1. VMo3 in Fm-3m: r²SCAN (remark: doubtful: two programs disagree under PBEsol) electron-phonon coupling parameter 0.267
2. Ga4As2BiP in I-4, +1.6% biaxial strain in the (110) plane: AM05 E_strain 4.950 meV atom⁻¹, average in-plane normal stress (+ tensile, − compressive) 1.979 GPa
3. Al4AsSb3 in P-4m2, #115: PET-MAD-S 1.6 (machine-learned potential) cell volume per atom 27.8 Å³/atom
4. Ca3NSb in Pm-3m, #221, at 3 gigapascals: PBEsol (remark: without LO-TO splitting) highest Γ-point phonon frequency 346 cm⁻¹